Computed values

formula, case, theory, remark, quadrupole coupling C_Q of ¹¹⁵In [MHz], field-gradient asymmetry η
low-density a-InGaZnO₄ model with ρ = 4.75 g·cm⁻³, "In atom (bonded to 5 O; to 4 O without the defect; 3.82 Å from the defect) at interstitial H (charge -1; as H on metal; nearest metals Ga at 1.6 Å, Ga at 2.0 Å, Ga at 2.8 Å, Zn at 3.3 Å and In at 3.4 Å)", r2SCAN, "such values missed their lab check, which had only other elements; a learned potential made the glass; usually not the lowest form at this charge", 259, 0.36